- reactant complex (RC) for the ligand-exchange reaction ZrH3Cl + BH3 → ZrH4 + BH2Cl in the gas phase, singlet state: ωB97X-D3(BJ) scissile Zr–Cl bond distance 2.33 Å, bond order (Mayer) of the Zr–Cl bond broken on going from reactants to products 1.10, scissile B–H bond distance 1.26 Å, bond order (Mayer) of the B–H bond broken on going from reactants to products 0.71, r_Zr–H (bond formed during the reaction) 2.09 Å, Mayer bond order (MBO) of the Zr–H bond created during the reaction 0.26
- gas-phase ZrCl4 + GeH3 → ZrCl3 + GeH3Cl abstraction transition state, on the doublet potential energy surface: ωB97X-D3(BJ) d(Zr–Cl) of the breaking bond 2.60 Å, breaking-bond Zr-Cl MBO 0.48, Ge···Cl separation in the nascent bond 2.27 Å, Mayer bond order between the bond-forming Ge and Cl atoms 0.72